We ran r2SCAN meta-GGA on magnesium tungsten nitride (MgW2N4) [Pnnm] and found that its cell volume per atom is 11.2 Å³ per atom. We ran r2SCAN meta-GGA on Y12NbCo35B24 [Cmmm] and found that its cell volume per atom is 10.9 Å³ per atom. We ran r2SCAN meta-GGA on niobium vanadium oxide (Nb3VO10) [P21/c] and found that its cell volume per atom is 11.7 Å³ per atom. When ThOF2 [P-3c1] is calculated with r²SCAN+rVV10, the cell volume per atom is 12.9 Å³ per atom.